First-principles data

Crystal & System & Theory & Remark & E$_{seg}$^FS of an interstitial solute from bulk Al, solute kept at its as-cleaved position (negative = bound) [eV] \\
\hline
H segregant at the Σ11 (113)[1$\bar{1}$0] STGB in fcc Al & one solute atom per 0.93 nm² & r2SCAN & not checked against measurements & -0.70 \\